Computed values

B6N2P2SbAs in P1 by HSE12s → calculated E_g (direct) 1.569 eV
InAlSb2 in P-4m2, #115, at 2 GPa by M06-SX → calculated E_g (direct) 1.612 eV
Rb3TlCl4 in I4/mmm, #139, +3% biaxial strain in the (100) plane, other dimensions held by HSE → calculated E_g (direct) 4.860 eV
Na2SrGeI6 in R3, #146 by DSH → calculated E_g (direct) 4.667 eV